Simulation summary

Formula  Symmetry  Case  Method  Remark  Result
single Nb atom on free-standing graphene with a six-atom vacancy (one ring removed) whose 6 edge atoms are substituted by N  -  -  RPBE on r2SCAN+rVV10 geometries  the same calculation in r2SCAN+rVV10 missed its lab check  Eb at the lowest-energy site, relative to the free atom (positive = bound) 6.19 eV; ΔE at the most stable site, relative to an adatom on the defect-free sheet -5.46 eV
single Y adatom on free-standing graphene with a divacancy whose reconstruction gives three five-membered and three seven-membered rings  -  -  rev-vdW-DF2 on r2SCAN+rVV10 geometries  the same calculation in r2SCAN+rVV10 missed its lab check; an electronic state is unsure  Eb at the lowest-energy site, relative to the free atom (positive = bound) 3.95 eV; saddle-point energy for permeation relative to the free atom 2.18 eV; ΔE at the most stable site, relative to an adatom on the defect-free sheet -2.25 eV; ΔETS for passing through the sheet (ref. adatom on pristine sheet) 3.87 eV
Cu  Fm-3m, #225  pair of substitutional silver (replacing copper) and interstitial hydrogen atoms, 108-site cell, d_pair = 4.00 Å, 1 host neighbor in common, CN(H–Cu) = 6  DFT (r2SCAN)  not checked against measurements  binding energy of the complex (positive if association is favoured) -0.002 eV
one Ir atom on a perfect, vacancy-free 1T-TiS2 ML sheet (freestanding)  -  -  rev-vdW-DF2 on r2SCAN+rVV10 geometries  the same calculation in r2SCAN+rVV10 missed its lab check  Eb at the lowest-energy site, relative to the free atom (positive = bound) 5.87 eV; saddle-point energy for permeation relative to the free atom -4.50 eV